First-principles data

## SiO2(101) (α-cristobalite, 4.9 single silanols/nm²), band of the bend of OH bonded to Si (the higher in wavenumber of 2 such; one mode per cell) at the reacting site before the step O-Ru(C5H5)* + H2O → O-Ru(OH)* + CpH (earlier: RuCp2 binds at O-H and loses Cp as CpH), 1.6 nm² surface cell
DFT-PBEsol results
remark: not checked against measurements
per-cell infrared absorption intensity for light polarized normal to the surface: 2.5 km/mol